Q: What does GGA-PBEsol give for wurtzite Al0.75Sc0.25N with Mg on 4.17% of the cation sites and Zr on 4.17% of the cation sites (stress-free, one quasi-random Al32Sc12Zr2Mg2N48 cell, uniform polarization reversal through the layered hexagonal structure) (remark: the same calculation in r2SCAN+rVV10 missed its lab check; real films switch at far lower fields)?
A: The theoretical intrinsic coercivity from the steepest slope of the polarization-reversal path, forward is 9.6 MV/cm and the E_c (intrinsic, max. path slope, backward) is 8.7 MV/cm.

Q: What does r²SCAN give for Mg-doped wurtzite BeO with Mg on 25% of cation sites (unstressed, one Be₃₆Mg₁₂O₄₈ SQS, uniform polarity inversion across the flat-layer hexagonal state) (remark: the same calculation in r2SCAN+rVV10 missed its lab check; real films switch at far lower fields)?
A: The theoretical intrinsic coercivity from the steepest slope of the polarization-reversal path, forward is 38.0 MV/cm and the E_c (intrinsic, max. path slope, backward) is 36.1 MV/cm.

Q: What does r2SCAN+rVV10 give for wurtzite ZnS with Cd on 4.17% of the cation sites (stress-free, one quasi-random Zn46Cd2S48 cell, uniform polarization reversal through the layered hexagonal structure) (remark: this method missed its lab check; real films switch at far lower fields)?
A: The theoretical intrinsic coercivity from the steepest slope of the polarization-reversal path, forward is 33.8 MV/cm and the E_c (intrinsic, max. path slope, backward) is 33.3 MV/cm.

Q: What does r²SCAN give for In-La co-doped wurtzite AlN with 16.7% In and 16.7% La on the cation sites (unstressed, one Al₃₂In₈La₈N₄₈ SQS, uniform polarity inversion across the flat-layer hexagonal state) (remark: the same calculation in r2SCAN+rVV10 missed its lab check; real films switch at far lower fields)?
A: The theoretical intrinsic coercivity from the steepest slope of the polarization-reversal path, forward is 32.9 MV/cm and the E_c (intrinsic, max. path slope, backward) is 37.8 MV/cm.

Task: estimate the GGA-PBEsol result for orthorhombic HfO₂ (Pca21, No. 29) with 6.25% of its cations replaced by Sr, one (001) cation plane being filled before the adjacent one is started, and 3.12% of its O sites left vacant to balance the charge (Hf₃₀Sr₂O₆₂ cell at zero stress, coherent polarization reversal in which polar layers become spacers and vice versa) (remark: the same calculation in r2SCAN+rVV10 missed its lab check; real films switch at far lower fields).
Answer: theoretical intrinsic coercivity from the steepest slope of the polarization-reversal path, forward 11.7 MV/cm and E_c (intrinsic, max. path slope, backward) 10.2 MV/cm

Task: estimate the DFT-LDA result for Zn-Hf co-doped wurtzite AlN with 16.7% Zn and 16.7% Hf on the cation sites (film orientation (0001), biaxial strain +3%, one Al₃₂Zn₈Hf₈N₄₈ SQS, switching path: uniform, via layered hexagonal) (remark: the same calculation in r2SCAN+rVV10 missed its lab check; real films switch at far lower fields).
Answer: theoretical intrinsic coercivity from the steepest slope of the polarization-reversal path, forward 13.9 MV/cm and E_c (intrinsic, max. path slope, backward) 13.4 MV/cm

Q: What does r2SCAN+rVV10 give for the polar Pca2₁ phase of HfO₂ with 6.25 cat.% Gd and compensating vacancies on 1.56% of O sites ((111)-oriented film at -1% epitaxial strain, biaxial, one Hf₃₀Gd₂O₆₃ special quasirandom structure, uniform switching in which polar layers become spacers and vice versa) (remark: this method missed its lab check; real films switch at far lower fields)?
A: The theoretical intrinsic coercivity from the steepest slope of the polarization-reversal path, forward is 14.3 MV/cm and the E_c (intrinsic, max. path slope, backward) is 11.0 MV/cm.

Task: estimate the r2SCAN+rVV10 result for the polar Pca2₁ phase of HfO₂ with 6.25 cat.% Lu and compensating vacancies on 1.56% of O sites ((111)-oriented film at 0% epitaxial strain, biaxial, one Hf₃₀Lu₂O₆₃ special quasirandom structure, uniform switching in which polar layers become spacers and vice versa) (remark: this method missed its lab check; real films switch at far lower fields).
Answer: theoretical intrinsic coercivity from the steepest slope of the polarization-reversal path, forward 15.2 MV/cm and E_c (intrinsic, max. path slope, backward) 13.4 MV/cm

Q: What does DFT-LDA give for the polar Pca2₁ phase of Hf₀.₅Zr₀.₅O₂ with 12.5 cat.% Sc and compensating vacancies on 3.12% of O sites (ε = +2% (biaxial), (111) film, Hf₁₄Zr₁₄Sc₄O₆₂ SQS supercell, uniform P reversal, oxygen moving across the cation planes via a Pbcm structure) (remark: the same calculation in r2SCAN+rVV10 missed its lab check; the polar phase is strongly distorted; real films switch at far lower fields)?
A: The theoretical intrinsic coercivity from the steepest slope of the polarization-reversal path, forward is 24.4 MV/cm and the E_c (intrinsic, max. path slope, backward) is 15.6 MV/cm.

Task: estimate the GGA-PBEsol result for polar orthorhombic (Pca21) ZrO2 ((101) film at +1% biaxial strain, uniform polarization reversal with oxygen crossing the cation planes, through Pbcm) (remark: the same calculation in r2SCAN+rVV10 missed its lab check; real films switch at far lower fields).
Answer: theoretical intrinsic coercivity from the steepest slope of the polarization-reversal path, forward 15.6 MV/cm and E_c (intrinsic, max. path slope, backward) 15.6 MV/cm

Q: What does DFT-LDA give for the polar Pca2₁ phase of HfO₂ with 6.25 cat.% Sc and compensating vacancies on 1.56% of O sites ((111) film with ε_xx = ε_yy = +1% in the film plane, one Hf₃₀Sc₂O₆₃ SQS supercell, all polar units switched together via the tetragonal phase) (remark: the same calculation in r2SCAN+rVV10 missed its lab check; the tetragonal structure is distorted; real films switch at far lower fields)?
A: The theoretical intrinsic coercivity from the steepest slope of the polarization-reversal path, forward is 14.5 MV/cm and the E_c (intrinsic, max. path slope, backward) is 14.0 MV/cm.

Task: estimate the r2SCAN+rVV10 result for polar orthorhombic (Pca21) HfO₂ with S on 3.12% of the anion sites (crossing pathway (O through the cation planes, via Pbcm), uniform ferroelectric switching in a Hf₃₂O₆₂S₂ supercell at zero stress) (remark: this method missed its lab check; real films switch at far lower fields).
Answer: theoretical intrinsic coercivity from the steepest slope of the polarization-reversal path, forward 14.0 MV/cm and E_c (intrinsic, max. path slope, backward) 14.0 MV/cm

Q: What does r²SCAN give for polar orthorhombic (Pca21) ZrO2 with Y on 3.12% of the cation sites and V on 3.12% of the cation sites (stress-free, one quasi-random Zr30YVO64 cell, uniform polarization reversal with oxygen crossing the cation planes, through Pbcm) (remark: the same calculation in r2SCAN+rVV10 missed its lab check; real films switch at far lower fields)?
A: The theoretical intrinsic coercivity from the steepest slope of the polarization-reversal path, forward is 13.2 MV/cm and the E_c (intrinsic, max. path slope, backward) is 12.6 MV/cm.

Task: estimate the GGA-PBEsol result for wurtzite AlN with Li on 12.5% of the cation sites and Ta on 12.5% of the cation sites (stress-free, one quasi-random Al36Li6Ta6N48 cell, uniform polarization reversal through the layered hexagonal structure) (remark: the same calculation in r2SCAN+rVV10 missed its lab check; real films switch at far lower fields).
Answer: theoretical intrinsic coercivity from the steepest slope of the polarization-reversal path, forward 11.9 MV/cm and E_c (intrinsic, max. path slope, backward) 17.4 MV/cm

Task: estimate the DFT-LDA result for wurtzite ZnO with In on 8.33% of the cation sites and compensating vacancies on 4.17% of the cation sites (stress-free, one quasi-random Zn42In4O48 cell, uniform polarization reversal through the layered hexagonal structure) (remark: the same calculation in r2SCAN+rVV10 missed its lab check; real films switch at far lower fields).
Answer: theoretical intrinsic coercivity from the steepest slope of the polarization-reversal path, forward 13.5 MV/cm and E_c (intrinsic, max. path slope, backward) 13.8 MV/cm

Q: What does r²SCAN give for Si,C-codoped wurtzite AlN with 4.17% of the cation sites occupied by Si and 4.17% of the anion sites by C (unstressed, one Al₄₆Si₂C₂N₄₆ SQS, uniform polarity inversion across the flat-layer hexagonal state) (remark: the same calculation in r2SCAN+rVV10 missed its lab check; real films switch at far lower fields)?
A: The theoretical intrinsic coercivity from the steepest slope of the polarization-reversal path, forward is 32.6 MV/cm and the E_c (intrinsic, max. path slope, backward) is 33.2 MV/cm.

Task: estimate the DFT-LDA result for Al- and W-codoped o-HfO₂ (Pca2₁), Al at 6.25% and W at 3.12% of the cation sublattice (σ = 0, Hf₂₉Al₂WO₆₄ SQS (one configuration), homogeneous P reversal through Pbcm, O anions traversing the metal planes) (remark: the same calculation in r2SCAN+rVV10 missed its lab check; real films switch at far lower fields).
Answer: theoretical intrinsic coercivity from the steepest slope of the polarization-reversal path, forward 17.4 MV/cm and E_c (intrinsic, max. path slope, backward) 15.5 MV/cm

Q: What does r2SCAN+rVV10 give for the polar Pca2₁ phase of Hf₀.₅Zr₀.₅O₂ with 3.12 cat.% Sr and compensating vacancies on 1.56% of O sites ((001)-oriented film at -1% epitaxial strain, biaxial, one Zr₁₆Hf₁₅SrO₆₃ special quasirandom structure, uniform switching in which polar layers become spacers and vice versa) (remark: this method missed its lab check; real films switch at far lower fields)?
A: The theoretical intrinsic coercivity from the steepest slope of the polarization-reversal path, forward is 11.7 MV/cm and the E_c (intrinsic, max. path slope, backward) is 10.4 MV/cm.

Q: What does DFT-LDA give for polar orthorhombic (Pca21) ZrO2 with Mg on 3.12% of the cation sites and Nb on 6.25% of the cation sites (stress-free, one quasi-random Zr29Nb2MgO64 cell, uniform polarization reversal through the tetragonal structure) (remark: the same calculation in r2SCAN+rVV10 missed its lab check; real films switch at far lower fields)?
A: The theoretical intrinsic coercivity from the steepest slope of the polarization-reversal path, forward is 10.0 MV/cm and the E_c (intrinsic, max. path slope, backward) is 10.4 MV/cm.

Q: What does GGA-PBEsol give for polar orthorhombic (Pca21) Hf0.5Zr0.5O2 with Si on 6.25% of the cation sites and uncompensated vacancies on 1.56% of the O sites (stress-free, one quasi-random Hf15Zr15Si2O63 cell, uniform polarization reversal with the polar and spacer layers swapping roles) (remark: the same calculation in r2SCAN+rVV10 missed its lab check; real films switch at far lower fields)?
A: The theoretical intrinsic coercivity from the steepest slope of the polarization-reversal path, forward is 31.5 MV/cm and the E_c (intrinsic, max. path slope, backward) is 13.2 MV/cm.

Task: estimate the GGA-PBEsol result for Zn-Hf co-doped wurtzite GaN with 16.7% Zn and 16.7% Hf on the cation sites (film orientation (0001), biaxial strain +2%, one Ga₃₂Zn₈Hf₈N₄₈ SQS, switching path: uniform, via layered hexagonal) (remark: the same calculation in r2SCAN+rVV10 missed its lab check; real films switch at far lower fields).
Answer: theoretical intrinsic coercivity from the steepest slope of the polarization-reversal path, forward 23.1 MV/cm and E_c (intrinsic, max. path slope, backward) 23.0 MV/cm

Task: estimate the GGA-PBEsol result for the polar Pca2₁ phase of ZrO₂ with 6.25 cat.% Mg and compensating vacancies on 3.12% of O sites (ε = 0% (biaxial), (001) film, Zr₃₀Mg₂O₆₂ SQS supercell, uniform P reversal, oxygen moving across the cation planes via a Pbcm structure) (remark: the same calculation in r2SCAN+rVV10 missed its lab check; the polar phase is strongly distorted; includes an atom's hop to another site; real films switch at far lower fields).
Answer: theoretical intrinsic coercivity from the steepest slope of the polarization-reversal path, forward 21.2 MV/cm and E_c (intrinsic, max. path slope, backward) 12.6 MV/cm

Task: estimate the GGA-PBEsol result for Pca2₁ Hf₀.₅Zr₀.₅O₂ with 6.25% La on cation sites and 3.12% Cl on anion sites (σ = 0, Hf₁₅Zr₁₅La₂O₆₂Cl₂ SQS (one configuration), homogeneous P reversal through Pbcm, O anions traversing the metal planes) (remark: the same calculation in r2SCAN+rVV10 missed its lab check; real films switch at far lower fields).
Answer: theoretical intrinsic coercivity from the steepest slope of the polarization-reversal path, forward 14.0 MV/cm and E_c (intrinsic, max. path slope, backward) 12.9 MV/cm

Task: estimate the GGA-PBEsol result for polar orthorhombic (space group No. 29) Hf₀.₅Zr₀.₅O₂ with Si on 3.12% of cation sites and uncompensated V_O on 3.12% of the O sublattice (cell relaxed to zero stress, single Zr₁₆Hf₁₅SiO₆₂ SQS, all units switched together via the tetragonal structure) (remark: the same calculation in r2SCAN+rVV10 missed its lab check; real films switch at far lower fields).
Answer: theoretical intrinsic coercivity from the steepest slope of the polarization-reversal path, forward 8.2 MV/cm and E_c (intrinsic, max. path slope, backward) 5.7 MV/cm

Q: What does r²SCAN give for Ca-Sn co-doped wurtzite GaN with 12.5% Ca and 12.5% Sn on the cation sites (unstressed, one Ga₃₆Ca₆Sn₆N₄₈ SQS, uniform polarity inversion across the flat-layer hexagonal state) (remark: the same calculation in r2SCAN+rVV10 missed its lab check; real films switch at far lower fields)?
A: The theoretical intrinsic coercivity from the steepest slope of the polarization-reversal path, forward is 32.7 MV/cm and the E_c (intrinsic, max. path slope, backward) is 31.6 MV/cm.

Task: estimate the r²SCAN result for Pca2₁ HfO₂ with 12.5% Gd on cation sites and 6.25% F on anion sites (zero stress, single Hf₂₈Gd₄O₆₀F₄ SQS cell, homogeneous polarization switching with polar and spacer layers interchanged) (remark: the same calculation in r2SCAN+rVV10 missed its lab check; another path to the same state is lower; real films switch at far lower fields).
Answer: theoretical intrinsic coercivity from the steepest slope of the polarization-reversal path, forward 16.3 MV/cm and E_c (intrinsic, max. path slope, backward) 11.1 MV/cm

Q: What does r2SCAN+rVV10 give for B-Gd co-doped wurtzite AlN with 4.17% B and 4.17% Gd on the cation sites (unstressed, one Al₄₄B₂Gd₂N₄₈ SQS, uniform polarity inversion across the flat-layer hexagonal state) (remark: this method missed its lab check; real films switch at far lower fields)?
A: The theoretical intrinsic coercivity from the steepest slope of the polarization-reversal path, forward is 33.3 MV/cm and the E_c (intrinsic, max. path slope, backward) is 35.0 MV/cm.

Task: estimate the r2SCAN+rVV10 result for Be-doped wurtzite ZnO with Be on 8.33% of cation sites (film orientation (0001), biaxial strain -2%, one Zn₄₄Be₄O₄₈ SQS, switching path: uniform, via layered hexagonal) (remark: this method missed its lab check; real films switch at far lower fields).
Answer: theoretical intrinsic coercivity from the steepest slope of the polarization-reversal path, forward 41.2 MV/cm and E_c (intrinsic, max. path slope, backward) 42.3 MV/cm

Q: What does r2SCAN+rVV10 give for Si- and Ce-codoped o-HfO₂ (Pca2₁), Si at 3.12% and Ce at 3.12% of the cation sublattice (zero stress, single Hf₃₀SiCeO₆₄ SQS cell, homogeneous polarization switching with polar and spacer layers interchanged) (remark: this method missed its lab check; another path to the same state is lower; real films switch at far lower fields)?
A: The theoretical intrinsic coercivity from the steepest slope of the polarization-reversal path, forward is 13.1 MV/cm and the E_c (intrinsic, max. path slope, backward) is 13.3 MV/cm.

Task: estimate the GGA-PBEsol result for N/Cl anion-codoped Pca21 ZrO₂, N on 1.56% and Cl on 1.56% of the anion sublattice (crossing pathway (O through the cation planes, via Pbcm), uniform ferroelectric switching in a Zr₃₂O₆₂NCl supercell at zero stress) (remark: the same calculation in r2SCAN+rVV10 missed its lab check; real films switch at far lower fields).
Answer: theoretical intrinsic coercivity from the steepest slope of the polarization-reversal path, forward 13.5 MV/cm and E_c (intrinsic, max. path slope, backward) 13.4 MV/cm

Q: What does r²SCAN give for C-substituted o-ZrO₂ (Pca2₁, polar) with C on 1.56% of anion sites and compensating vacancies on 1.56% of O sites (crossing pathway (O through the cation planes, via Pbcm), uniform ferroelectric switching in a Zr₃₂CO₆₂ supercell at zero stress) (remark: the same calculation in r2SCAN+rVV10 missed its lab check; real films switch at far lower fields)?
A: The theoretical intrinsic coercivity from the steepest slope of the polarization-reversal path, forward is 15.8 MV/cm and the E_c (intrinsic, max. path slope, backward) is 15.8 MV/cm.

Task: estimate the GGA-PBEsol result for Li-Si co-doped wurtzite AlN with 8.33% Li and 16.7% Si on the cation sites (unstressed, one Al₃₆Si₈Li₄N₄₈ SQS, uniform polarity inversion across the flat-layer hexagonal state) (remark: the same calculation in r2SCAN+rVV10 missed its lab check; real films switch at far lower fields).
Answer: theoretical intrinsic coercivity from the steepest slope of the polarization-reversal path, forward 30.5 MV/cm and E_c (intrinsic, max. path slope, backward) 29.6 MV/cm